DFT results

r2SCAN meta-GGA gives Co substituting for Ni at the Σ5 (210)[001] symmetric tilt grain boundary in CsCl-type NiAl (5.45 solute atoms per nm²) (remark: the solute's site lies off the boundary plane; the functionals differ on the solute's moment) a cobalt solute magnetic moment of 0.83 μB.